Crystal; Case; Theory; Remark; Result
oxidation of the Si–H bond in the silicon cluster model SiH(SiH3)F–H by HO2⁻ in aqueous solution; microsolvated by 3 additional H2O, c(etchant) = 1 mol/L, oxidation in multiple steps; ωB97M-V/SMD//B3LYP-D4; "this method missed its lab check; no saddle was found, so a constrained structure stands in for it"; ΔE_elec of TS1 (Si-O formation) vs. separated reactants -30.8 kJ mol⁻¹
the aqueous cleavage of the Al-N bond of Al(OH)2(H2O)-NHAl(OH)2(H2O) (a cluster model of AlN) by HF with H3O⁺; 3 further explicit waters, etchant at 1 mol/L, its parts already together, a path on which the metal first binds the new group; ωB97M-V/SMD//B3LYP-D4; "this method missed its lab check; includes the metal's uptake of water; the metal may hold too few waters; forms with a further bridge, which can be much lower, were left out"; "ΔE_elec of TS1 (Al-F formation) vs. separated reactants -140.6 kJ mol⁻¹; electronic energy of the product complex relative to the isolated reactants -249.2 kJ mol⁻¹"
Si-O bond breaking by H3PO4(aq) plus H3O⁺(aq) in SiO2 modeled as a Si(OH)3-OSiH3 cluster; microsolvated by 3 additional H2O, c(preassociated etchant) = 1 mol/L, associative path; ωB97M-V/SMD//B3LYP-D4; this method missed its lab check; "electronic energy of TS1 (Si–O bond formation and 2 H transfers) relative to the separated reactants -7.5 kJ mol⁻¹; electronic energy ΔE of the first intermediate (an adduct) with the separated reactants as zero -29.2 kJ mol⁻¹; electronic energy of TS2 (H transfer) relative to the separated reactants -5.8 kJ mol⁻¹; Eel(INT2, adduct) − Eel(separated reactants) -12.8 kJ mol⁻¹; electronic energy of TS3 (Si–O bond cleavage and H transfer) relative to separated reactants 4.3 kJ mol⁻¹"
HF2⁻-induced Ge–Ge cleavage of Ge(OH)F2-GeH3 in water (cluster model for Ge); 3 additional explicit H₂O, etchant at 1 mol L⁻¹, associative reaction path; ωB97M-V/SMD//B3LYP-D4; "this method missed its lab check; no saddle was found, so a constrained structure stands in for it"; ΔE_elec of TS1 (Ge-F formation) vs. separated reactants -34.8 kJ mol⁻¹
the aqueous cleavage of the Sc-O bond of Sc(OH)2(H2O)-OSc(OH)2(H2O) (a cluster model of Sc2O3) by HF with H3O⁺; 3 further explicit waters, etchant at 1 mol/L, its parts already together, a path on which the metal first binds the new group; ωB97M-V/SMD//B3LYP-D4; "this method missed its lab check; includes the metal's uptake of water; the metal may hold too few waters; forms with a further bridge, which can be much lower, were left out"; ΔE_elec of TS1 (Sc-F formation) vs. separated reactants -246.8 kJ mol⁻¹